First-principles data

At the DFT (r2SCAN) level, Ni2RhSe4 (nickel rhodium selenide) (Imma) shows a bulk resistivity times mean free path along the axis where the product is largest of 28.6 ×10⁻¹⁶ Ω m² and a transport spin polarization of -15 %.